Computed values

HSEsol gives PdNiIn₃(10-10) (P-3m1) (3.8 Å thick) (remark: doubtful: it includes the strain energy of another functional's geometry) a specific surface energy of 1.41 J/m^2.
DFT-PBEsol gives Ba₃Cu₂O₅(010) (Immm) (8.1 Å thick) a specific surface energy of 0.68 J/m^2.
MACE-MPA-0 (machine-learned potential) predicts that Y₃Ag₃Si₂Ge(10-10) (P-62m) (6.0 Å thick) has a specific surface energy of 1.41 J/m^2.
PET-MAD-S 1.6 (machine-learned potential) predicts that the (11-20) surface of SrLaIn (P63/mmc) (11.2 Å film) has a specific surface energy of 0.76 J/m^2.